Simulation summary

According to r2SCAN, Al2CaGa2O7 (P-1) has a highest Γ-point phonon frequency of the simulation cell of 887.4 1/cm and a mixing energy relative to CaGa4O7 and CaAl4O7 in the C2/c structure of 2.878 meV per atom.
At the r2SCAN+D3(BJ) level, TaWV2S8 (P3m1) shows an a-axis lattice constant of 3.212 Å, a c-axis lattice parameter of 24.34 Å, a crystallographic density Dx of 5.521 g/cm^3 and an average nearest-neighbor distance of 2.396 Å.
According to HSE06, Ge6STe5 (C2/m) (remark: doubtful) has an electron effective mass of 0.04 m0.
According to PBEsol, Ta2Ti2GeSi (P4mm) has a lowest q = 0 optical phonon frequency ν_opt (minus sign if imaginary) of 83.03 1/cm.